DFT results

* SnIrSe4 (No. 12), Ir-193 Moessbauer spectrometry: r2SCAN+rVV10 ΔE_Q(Ir) -1.60 mm/s, principal component of the electric field gradient at the iridium site -10.3 ×10²¹ V/m², asymmetry parameter of the electric field gradient at Ir 0.14
* Ba4IrAuI2 (No. 10), Ir-193 Moessbauer spectrometry: r2SCAN+rVV10 ΔE_Q(Ir) -1.03 mm/s, principal component of the electric field gradient at the iridium site -6.60 ×10²¹ V/m², asymmetry parameter of the electric field gradient at Ir 0.27
* Pd4PtAu4 (No. 139), Au-197 Moessbauer spectrometry: r²SCAN ΔE_Q(Au) 0.07 mm/s
* LaRhAu (No. 51), Au-197 Moessbauer spectrometry: r²SCAN ΔE_Q(Au) 3.60 mm/s, principal component of the electric field gradient at the gold site 29.8 ×10²¹ V/m², asymmetry parameter of the electric field gradient at Au 0.94